DFT results

Hg<sub>2</sub>AsI (P3m1) was studied in PET-OMat-S (machine-learned potential), where its lowest zone-center optical phonon frequency (negative if imaginary) equals 27.69 cm⁻¹. SrH<sub>2</sub> (Fm-3m) was studied in PBEsol, where its lowest zone-center optical phonon frequency (negative if imaginary) equals 627.9 cm⁻¹ and its mean high-frequency relative permittivity equals 3.812. CdHgSSe (P3m1) was studied in PBEsol, where its lowest zone-center optical phonon frequency (negative if imaginary) equals 27.24 cm⁻¹. Within r²SCAN+D3(BJ)-ATM, Ga<sub>5</sub>InP<sub>6</sub> (Cm) (+3% biaxial strain in the (001) plane) is found to have a lowest zone-center optical phonon frequency (negative if imaginary) of 64.90 cm⁻¹. Within PBE+D3(BJ), SnCdO<sub>3</sub> (R32) is found to have a lowest zone-center optical phonon frequency (negative if imaginary) of 87.78 cm⁻¹. GaIn5N6 (Amm2) was studied in PET-MAD-S 1.6 (machine-learned potential), where its lowest zone-center optical phonon frequency (negative if imaginary) equals -276.2 cm⁻¹. Within r²SCAN+rVV10, Zr<sub>2</sub>CaSrO<sub>6</sub> (Cmmm) is found to have a lowest zone-center optical phonon frequency (negative if imaginary) of -110.6 cm⁻¹. An atomically thin sheet of SnTaSe<sub>4</sub> was studied in PET-MAD-S 1.6 (machine-learned potential), where its lowest zone-center optical phonon frequency (negative if imaginary) equals -44.25 cm⁻¹. α-cristobalite SiO2 (P41212) (+1% uniaxial strain along [001]) was studied in non-SCC DFTB (tight binding), where its lowest zone-center optical phonon frequency (negative if imaginary) equals 26.71 cm⁻¹. Ge<sub>3</sub>Si (R3m) (+2.4% biaxial strain in the (11-20) plane) was studied in PBEsol, where its lowest zone-center optical phonon frequency (negative if imaginary) equals 68.36 cm⁻¹. Within PBEsol, GaInPSb (Pmm2) (remark: doubtful: the pseudopotential, basis or grid may have caused an error) is found to have a lowest zone-center optical phonon frequency (negative if imaginary) of -66.49 cm⁻¹. GeSnO<sub>4</sub> (Cmmm) was studied in PBE, where its lowest zone-center optical phonon frequency (negative if imaginary) equals 120.7 cm⁻¹. PdIr<sub>2</sub> (I4/mmm) (-4.5% uniaxial strain along [001]) was studied in PBE, where its lowest zone-center optical phonon frequency (negative if imaginary) equals 135.7 cm⁻¹. Within SevenNet-l3i5 (machine-learned potential), Al<sub>4</sub>NiRh<sub>2</sub>Ir (Pmm2) is found to have a lowest zone-center optical phonon frequency (negative if imaginary) of 54.95 cm⁻¹. Al<sub>5</sub>Cu (R-3c) was studied in EAM (force field), where its lowest zone-center optical phonon frequency (negative if imaginary) equals 76.23 cm⁻¹. Within PET-OMat-S (machine-learned potential), Mg2PdZn (P4/mmm) (-3% uniaxial strain along [110], other dimensions held) is found to have a lowest zone-center optical phonon frequency (negative if imaginary) of 106.3 cm⁻¹. Within PBE, chalcopyrite CuGaSe2 (I-42d) (+1% biaxial strain in the (001) plane) is found to have a lowest zone-center optical phonon frequency (negative if imaginary) of 62.27 cm⁻¹. TiS<sub>2</sub> (P-3m1) was studied in LDA, where its lowest zone-center optical phonon frequency (negative if imaginary) equals 181.7 cm⁻¹. Sr2ScTaO6 (P4/mmm) was studied in SevenNet-l3i5+D3(BJ) (machine-learned potential), where its lowest zone-center optical phonon frequency (negative if imaginary) equals -52.49 cm⁻¹. Within GFN1-xTB (tight binding), Ge<sub>5</sub>Si<sub>3</sub> (P3m1) (-2.4% uniaxial strain along [11-20]) is found to have a lowest zone-center optical phonon frequency (negative if imaginary) of 46.47 cm⁻¹. Within PET-MAD-S 1.6 (machine-learned potential), Zr<sub>2</sub>SiPb (Pmn2<sub>1</sub>) is found to have a lowest zone-center optical phonon frequency (negative if imaginary) of 54.74 cm⁻¹. SiGe (P1) was studied in GFN1-xTB (tight binding), where its lowest zone-center optical phonon frequency (negative if imaginary) equals 81.32 cm⁻¹. Within PBEsol, Zn<sub>2</sub>Mg<sub>2</sub>S<sub>3</sub>Se (P3m1) (-0.8% biaxial strain in the (0001) plane) is found to have a lowest zone-center optical phonon frequency (negative if imaginary) of 47.10 cm⁻¹, a mean high-frequency relative permittivity of 5.275 and an orientationally averaged refractive index in the long-wavelength limit of 2.297. Within PBE, ZnCdS<sub>2</sub> (P-4m2) (at 4.5 GPa) is found to have a lowest zone-center optical phonon frequency (negative if imaginary) of 61.91 cm⁻¹, a mean high-frequency relative permittivity of 6.056 and an orientationally averaged refractive index in the long-wavelength limit of 2.461.